Calculated properties

We ran r²SCAN on cubic Co2AlGe (Fm-3m) and found that its volume is 12 Å³ per atom.